Calculated properties

According to HSE06@PBE, Li4Br3Cl (Pm-3m) ([001], [110] shear strain component = +3.38%) has a theoretical band gap of 6.21 eV.
According to DFT-r2SCAN, a freestanding sheet of WMoS3Se (uniaxial strain ε_yy = -1.6%, y in-plane and ⊥ shortest lattice vector) (remark: doubtful) has a conduction band minimum below the vacuum level of 4.20 eV.